Calculated properties

reaction MoO<sub>2</sub>(CH<sub>3</sub>)F* + H* → MoO<sub>2</sub>F* + CH<sub>4</sub>* on the Mo(110) surface
functional: harmonic transition-state theory on RPBE//rev-vdW-DF2
remark: the saddle is only one stage's, and another may be higher; DFT didn't follow the whole path
log₁₀(k<sub>1</sub>/s⁻¹), forward step, per site with θ = 1 for each adsorbed reactant, T = 200 °C: 7.7
log₁₀(k<sub>1</sub>/s⁻¹), forward step, per site with θ = 1 for each adsorbed reactant, T = 300 °C: 8.8
log₁₀(k<sub>1</sub>/s⁻¹), forward step, per site with θ = 1 for each adsorbed reactant, T = 400 °C: 9.6
log10 of the site-normalized backward rate constant in s⁻¹ at unit coverages, 300 °C: 3.0

the reaction SiN* → N* + Si* on Si-terminated Mo3Si(110)
functional: harmonic transition-state theory on RPBE//rev-vdW-DF2
log10 of the rate constant of the forward reaction in s⁻¹ at 200 °C: 4.6
log10 of the rate constant of the forward reaction in s⁻¹ at 300 °C: 6.0
log10 of the rate constant of the forward reaction in s⁻¹ at 400 °C: 7.0
log10 of the site-normalized backward rate constant in s⁻¹ at unit coverages, 300 °C: 8.3

the reaction CH3NC(CH)O* → CH3NC(C)O* + H* on Ru(10-11)
functional: harmonic transition-state theory on r²SCAN+rVV10//rev-vdW-DF2
remark: the same calculation in rev-vdW-DF2 missed its lab check on barriers
log10 of the rate constant of the forward reaction in s⁻¹ at 200 °C: 9.7
log10 of the rate constant of the forward reaction in s⁻¹ at 300 °C: 10.4
log10 of the rate constant of the forward reaction in s⁻¹ at 400 °C: 10.9
log10 of the site-normalized backward rate constant in s⁻¹ at unit coverages, 300 °C: 4.4

the reaction Al(CH3)* + H* → Al* + CH4* on Co(0001)
functional: harmonic transition-state theory on RPBE//rev-vdW-DF2
log₁₀(k<sub>1</sub>/s⁻¹), forward step, per site with θ = 1 for each adsorbed reactant, T = 200 °C: -9.1
log₁₀(k<sub>1</sub>/s⁻¹), forward step, per site with θ = 1 for each adsorbed reactant, T = 300 °C: -5.3
log₁₀(k<sub>1</sub>/s⁻¹), forward step, per site with θ = 1 for each adsorbed reactant, T = 400 °C: -2.7
log10 of the site-normalized backward rate constant in s⁻¹ at unit coverages, 300 °C: 0.1

Rh(111) surface reaction H* + AlF* → HF* + Al*
functional: harmonic transition-state theory on RPBE//rev-vdW-DF2
remark: only an estimate, as no saddle converged
log₁₀(k<sub>1</sub>/s⁻¹), forward step, per site with θ = 1 for each adsorbed reactant, T = 200 °C: -11.1
log₁₀(k<sub>1</sub>/s⁻¹), forward step, per site with θ = 1 for each adsorbed reactant, T = 300 °C: -6.7
log₁₀(k<sub>1</sub>/s⁻¹), forward step, per site with θ = 1 for each adsorbed reactant, T = 400 °C: -3.6
log10 of the site-normalized backward rate constant in s⁻¹ at unit coverages, 300 °C: 12.3

reaction Al(CH3CH(CH2)CH3)2(N(CH3)2)* → Al(CH3CH(CH2)CH3)2* + N(CH3)2* on Al-terminated Al3Ta(110)
functional: harmonic transition-state theory on RPBE//rev-vdW-DF2
log10 of the rate constant of the forward reaction in s⁻¹ at 200 °C: 7.5
log10 of the rate constant of the forward reaction in s⁻¹ at 300 °C: 8.6
log10 of the rate constant of the forward reaction in s⁻¹ at 400 °C: 9.4
log10 of the site-normalized backward rate constant in s⁻¹ at unit coverages, 300 °C: 6.8
log₁₀ of the surface reaction probability per collision from the gas phase at 300 °C: -10.1

the reaction Pt(PF3)2* → Pt(PF3)* + PF3* on Si-terminated PtSi(011) (axes b < a < c)
functional: harmonic transition-state theory on r²SCAN+rVV10//rev-vdW-DF2
remark: the same calculation in rev-vdW-DF2 missed its lab check on barriers
log10 of the rate constant of the forward reaction in s⁻¹ at 200 °C: 1.6
log10 of the rate constant of the forward reaction in s⁻¹ at 300 °C: 3.6
log10 of the rate constant of the forward reaction in s⁻¹ at 400 °C: 5.0
log10 of the site-normalized backward rate constant in s⁻¹ at unit coverages, 300 °C: 10.2

the reaction Ir(MeCp)(chd)* → Ir(cyclo[C(CH2)CHCHCHCH])(chd)* + H* on Ir(111) precovered with 7.4 O per nm², 1.61 nm² cell, chd: 1,3-cyclohexadiene
functional: harmonic transition-state theory on RPBE//rev-vdW-DF2
remark: an adsorbed state may be short-lived; the barrier may be too high, as the path starts above the reactants' lowest state; may be too fast, as any rise to the separated fragments isn't counted; the reactant is unbound in this method, so this means little
log10 of the rate constant of the forward reaction in s⁻¹ at 200 °C: 1.2
log10 of the rate constant of the forward reaction in s⁻¹ at 300 °C: 3.3
log10 of the rate constant of the forward reaction in s⁻¹ at 400 °C: 4.7

AlHCl* → AlCl* + H* on Al/Sc-terminated Al<sub>3</sub>Sc(111)
functional: harmonic transition-state theory on rev-vdW-DF2
remark: this method missed its lab check on barriers
log10 of the rate constant of the forward reaction in s⁻¹ at 200 °C: 9.1
log10 of the rate constant of the forward reaction in s⁻¹ at 300 °C: 9.8
log10 of the rate constant of the forward reaction in s⁻¹ at 400 °C: 10.4
log10 of the site-normalized backward rate constant in s⁻¹ at unit coverages, 300 °C: 8.6

SiIN(C(CH<sub>3</sub>)(NCH<sub>3</sub>))(CH<sub>3</sub>)* → Me-amd* + SiI* on the Si-terminated CoSi<sub>2</sub>(111) surface, Me-amd: N,N'-dimethylacetamidinate
functional: harmonic transition-state theory on rev-vdW-DF2
remark: this method missed its lab check on barriers
log10 of the rate constant of the forward reaction in s⁻¹ at 200 °C: 1.8
log10 of the rate constant of the forward reaction in s⁻¹ at 300 °C: 3.7
log10 of the rate constant of the forward reaction in s⁻¹ at 400 °C: 5.0
log10 of the site-normalized backward rate constant in s⁻¹ at unit coverages, 300 °C: 5.0

elementary step NH<sub>3</sub>(ads) + Cl(ads) → NH<sub>2</sub>(ads) + HCl(ads) on the Al-terminated (100) surface of RuAl
functional: harmonic transition-state theory on r²SCAN+rVV10//rev-vdW-DF2
remark: the same calculation in rev-vdW-DF2 missed its lab check on barriers; a lower minimum lies just before the saddle
log₁₀(k<sub>1</sub>/s⁻¹), forward step, per site with θ = 1 for each adsorbed reactant, T = 200 °C: -5.2
log₁₀(k<sub>1</sub>/s⁻¹), forward step, per site with θ = 1 for each adsorbed reactant, T = 300 °C: -2.1
log₁₀(k<sub>1</sub>/s⁻¹), forward step, per site with θ = 1 for each adsorbed reactant, T = 400 °C: 0.0

the reaction Mo(NH)Cl4* → Mo(NH)Cl3* + Cl* on Mo/N-terminated β-Mo2N(001)
functional: harmonic transition-state theory on r²SCAN+rVV10//rev-vdW-DF2
remark: the same calculation in rev-vdW-DF2 missed its lab check on barriers
log10 of the rate constant of the forward reaction in s⁻¹ at 200 °C: 10.8
log10 of the rate constant of the forward reaction in s⁻¹ at 300 °C: 11.2
log10 of the rate constant of the forward reaction in s⁻¹ at 400 °C: 11.5

reaction chain-C6* → 2 CCC* on Si-terminated IrSi(011) (axes b < a < c), chain-C6: a chain of bare carbon atoms
functional: harmonic transition-state theory on optB88-vdW//rev-vdW-DF2
remark: the same calculation in rev-vdW-DF2 missed its lab check on barriers
log10 of the rate constant of the forward reaction in s⁻¹ at 200 °C: -3.0
log10 of the rate constant of the forward reaction in s⁻¹ at 300 °C: -0.3
log10 of the rate constant of the forward reaction in s⁻¹ at 400 °C: 1.6
log10 of the site-normalized backward rate constant in s⁻¹ at unit coverages, 300 °C: 8.6

CuCl_ads → Cu_ads + Cl_ads on the (111) surface of copper
functional: harmonic transition-state theory on optB88-vdW//rev-vdW-DF2
remark: the same calculation in rev-vdW-DF2 missed its lab check on barriers; it probably has a faster way to split
log10 of the rate constant of the forward reaction in s⁻¹ at 200 °C: 10.5
log10 of the rate constant of the forward reaction in s⁻¹ at 300 °C: 10.8
log10 of the rate constant of the forward reaction in s⁻¹ at 400 °C: 11.0
log10 of the site-normalized backward rate constant in s⁻¹ at unit coverages, 300 °C: 11.5
log₁₀ of the surface reaction probability per collision from the gas phase at 300 °C: 0.0

the reaction Ti(N(CH3)2)(Cp)* → Ti(Cp)* + N(CH3)2* on Si-terminated C49-TiSi2(021) (axes a < c < b)
functional: harmonic transition-state theory on optB88-vdW//rev-vdW-DF2
remark: the same calculation in rev-vdW-DF2 missed its lab check on barriers; no saddle was found on the path
log10 of the rate constant of the forward reaction in s⁻¹ at 200 °C: 12.2
log10 of the rate constant of the forward reaction in s⁻¹ at 300 °C: 12.5
log10 of the rate constant of the forward reaction in s⁻¹ at 400 °C: 12.8
log10 of the site-normalized backward rate constant in s⁻¹ at unit coverages, 300 °C: 5.2

the reaction C2H2* → CHC* + H* on Si-terminated tetragonal WSi2(112)
functional: harmonic transition-state theory on RPBE//rev-vdW-DF2
log10 of the rate constant of the forward reaction in s⁻¹ at 200 °C: 4.9
log10 of the rate constant of the forward reaction in s⁻¹ at 300 °C: 6.4
log10 of the rate constant of the forward reaction in s⁻¹ at 400 °C: 7.4
log10 of the site-normalized backward rate constant in s⁻¹ at unit coverages, 300 °C: 2.1
log₁₀ of the surface reaction probability per collision from the gas phase at 300 °C: 0.0

reaction Ti(N(CH3)2)2(HCl)NCl* → Ti(N(CH3)2)2NCl* + HCl* on N/Ti-terminated TiN(100)
functional: harmonic transition-state theory on RPBE//rev-vdW-DF2
remark: the barrier may be far too high, as the path may not begin at the reactant's lowest pose; a reactant or product has no intact minimum
log10 of the rate constant of the forward reaction in s⁻¹ at 200 °C: 12.0
log10 of the rate constant of the forward reaction in s⁻¹ at 300 °C: 12.3
log10 of the rate constant of the forward reaction in s⁻¹ at 400 °C: 12.6

step in which adsorbed Al(C<sub>2</sub>H<sub>5</sub>)<sub>3</sub>Cl and adsorbed Ti(CH<sub>3</sub>)Cl<sub>2</sub> react to give adsorbed Al(C<sub>2</sub>H<sub>5</sub>)<sub>2</sub>Cl and adsorbed Ti(C<sub>2</sub>H<sub>5</sub>)(CH<sub>3</sub>)Cl<sub>2</sub> on Al-terminated Al<sub>3</sub>Ti(110)
functional: harmonic transition-state theory on optB88-vdW//rev-vdW-DF2
remark: the same calculation in rev-vdW-DF2 missed its lab check on barriers; the saddle is only one stage's, and another may be higher; the barrier may be too low, as DFT didn't follow the whole path; DFT didn't follow the whole path
log₁₀(k<sub>1</sub>/s⁻¹), forward step, per site with θ = 1 for each adsorbed reactant, T = 200 °C: 6.3
log₁₀(k<sub>1</sub>/s⁻¹), forward step, per site with θ = 1 for each adsorbed reactant, T = 300 °C: 7.2
log₁₀(k<sub>1</sub>/s⁻¹), forward step, per site with θ = 1 for each adsorbed reactant, T = 400 °C: 7.8
log10 of the site-normalized backward rate constant in s⁻¹ at unit coverages, 300 °C: 4.2

the reaction WBr2* → WBr* + Br* on W(110)
functional: harmonic transition-state theory on RPBE//rev-vdW-DF2
log10 of the rate constant of the forward reaction in s⁻¹ at 200 °C: 7.0
log10 of the rate constant of the forward reaction in s⁻¹ at 300 °C: 8.0
log10 of the rate constant of the forward reaction in s⁻¹ at 400 °C: 8.7
log10 of the site-normalized backward rate constant in s⁻¹ at unit coverages, 300 °C: 6.4

reaction Al(hfac)Cl* → Al(hfac)* + Cl* on Al-terminated θ-CuAl2(001), hfac: hexafluoroacetylacetonate
functional: harmonic transition-state theory on rev-vdW-DF2
remark: this method missed its lab check on barriers
log10 of the rate constant of the forward reaction in s⁻¹ at 200 °C: 4.5
log10 of the rate constant of the forward reaction in s⁻¹ at 300 °C: 6.0
log10 of the rate constant of the forward reaction in s⁻¹ at 400 °C: 7.0
log10 of the site-normalized backward rate constant in s⁻¹ at unit coverages, 300 °C: 11.5

SiBr<sub>3</sub>N(CH<sub>3</sub>)<sub>2</sub>* → N(CH<sub>3</sub>)<sub>2</sub>* + SiBr<sub>3</sub>* on Si-terminated tetragonal MoSi<sub>2</sub>(112)
functional: harmonic transition-state theory on RPBE//rev-vdW-DF2
remark: only an estimate, as no saddle converged; the reactant is unbound in this method, so this means little
log10 of the rate constant of the forward reaction in s⁻¹ at 200 °C: 5.6
log10 of the rate constant of the forward reaction in s⁻¹ at 300 °C: 7.1
log10 of the rate constant of the forward reaction in s⁻¹ at 400 °C: 8.1

SiF<sub>2</sub>N(CH<sub>3</sub>)<sub>2</sub>* → SiFN(CH<sub>3</sub>)<sub>2</sub>* + F* on Ni/Si-terminated NiSi(111)
functional: harmonic transition-state theory on rev-vdW-DF2
remark: this method missed its lab check on barriers; no saddle, as the path falls straight to the products
log10 of the rate constant of the forward reaction in s⁻¹ at 200 °C: 5.4
log10 of the rate constant of the forward reaction in s⁻¹ at 300 °C: 6.8
log10 of the rate constant of the forward reaction in s⁻¹ at 400 °C: 7.9

CH<sub>3</sub>C(CH<sub>2</sub>)N* → CH<sub>3</sub>C(CH)N* + H* on Co/Si-terminated CoSi(100)
functional: harmonic transition-state theory on rev-vdW-DF2
remark: this method missed its lab check on barriers
log10 of the rate constant of the forward reaction in s⁻¹ at 200 °C: 7.5
log10 of the rate constant of the forward reaction in s⁻¹ at 300 °C: 8.5
log10 of the rate constant of the forward reaction in s⁻¹ at 400 °C: 9.2
log10 of the site-normalized backward rate constant in s⁻¹ at unit coverages, 300 °C: 9.2

Ti(N(CH3)2)2Cl2 + AlCl3 → Ti(N(CH3)2)2Cl + AlCl4 (all species adsorbed on γ-TiAl(110), Al termination)
functional: harmonic transition-state theory on RPBE//rev-vdW-DF2
remark: further bonds break past the saddle
log₁₀(k<sub>1</sub>/s⁻¹), forward step, per site with θ = 1 for each adsorbed reactant, T = 200 °C: -0.4
log₁₀(k<sub>1</sub>/s⁻¹), forward step, per site with θ = 1 for each adsorbed reactant, T = 300 °C: 1.8
log₁₀(k<sub>1</sub>/s⁻¹), forward step, per site with θ = 1 for each adsorbed reactant, T = 400 °C: 3.4
log10 of the site-normalized backward rate constant in s⁻¹ at unit coverages, 300 °C: 3.4